CaAuScTe₃ (Cmcm, no. 63) | r2SCAN+rVV10 | a-axis hole effective mass: 0.16 m₀ | hole effective mass along the c axis: 0.73 m₀ | effective hole mass parallel to b: 3.3 m₀
Tl₂CuHgCl₆ (C2/m, no. 12) | r2SCAN+rVV10 | effective hole mass parallel to b: 3.6 m₀ | valence-band hole effective mass at an angle of 16° to c: 14 m₀ | effective mass of holes at 16° to the bc-plane normal: 37 m₀
LaTcO₄Br (C2/m, no. 12) | r²SCAN | a-axis hole effective mass: 41 m₀
Li₂Fe₂NpO₆ (C2/m, no. 12) | r2SCAN+U | hole effective mass along the c axis: 4.6 m₀